Simulation summary

Si(100)-2×1 slab with the dangling bond of every dimer atom saturated by one H, reaction Si-H* + Si2H6 → Si-SiH3* + SiH4 (ligand exchange on a hydrogen-ended surface), 1.18 nm² supercell / transition-state theory on HSE06-D3(BJ)//r²SCAN+rVV10 with a CCSD(T) cluster correction (remark: not checked against measurements) / log10(kf/s⁻¹) at 300 °C starting from the adsorbed pre-reaction complex: -10.2 / log10(kf/s⁻¹) at 400 °C starting from the adsorbed pre-reaction complex: -6.8
α-cristobalite SiO2(101) with 4.9 NH2 per nm², reaction N-H* + SiCl4 → N-SiCl3* + HCl (first ligand exchange), 1.63 nm² cell / transition-state theory on rev-vdW-DF2//r²SCAN+rVV10 (remark: r2SCAN+rVV10 missed its lab check on barriers; the surface is metastable, as it has a lower form) / log10(kf/s⁻¹) at 300 °C starting from the adsorbed pre-reaction complex: 10.7 / log10(kf/s⁻¹) at 400 °C starting from the adsorbed pre-reaction complex: 11.0
clean Si(001)-2×1, reaction SiHCl3(g) → SiCl3* + H* (dissociative adsorption) at the two atoms of one dimer (bare Ge and bare Ge), 2.36 nm² cell / transition-state theory on r²SCAN+rVV10 (remark: this method missed its lab check on barriers) / lg(k/s⁻¹), adsorbed state → TS, at 800 °C: 9.2 / lg(k/s⁻¹), adsorbed state → TS, at 1000 °C: 9.6